Computed values

We ran HSE06 on r2SCAN geometries on a Ga atom (bonded to 5 O; 2.28 Å from the defect) at interstitial H (charge -1; as a hydroxyl; nearest metals Ga at 2.3 Å, Ga at 2.3 Å, Zn at 2.4 Å, Zn at 2.5 Å and In at 3.2 Å) in a-InGaZnO<sub>4</sub> (cooling rate 270 K/ps) (remark: such values missed their lab check; a learned potential made the glass; metals trap two of the electrons, and in HSE06 such forms are almost never as stable as charge +1; includes a lasting rearrangement of the glass) and found that its ⁷¹Ga quadrupolar coupling constant C_Q is -14.0 MHz.